Calculated properties

monoclinic I4 Sn1 Sr4 (space group C2/m) | r2SCAN+rVV10 | energy offset between the first and second valence bands 0.76 eV
orthorhombic C₂H₈I₃N (space group Pccn) | r2SCAN+rVV10 | calculated minimum direct band gap 2.23 eV | calculated band-gap energy (incl. SOC) 1.96 eV